Simulation summary

At the HSE06 level, a Y atom (bonded to 6 O at 2.17 to 2.45 Å; 0.3 Å into the amorphous SiO2 from the interface) in a stack of non-crystalline Y2O3 layer over a non-crystalline SiO2 underlayer (remark: one small model of the interface) shows a q_IAO(Y) in the ground state of 1.36 e.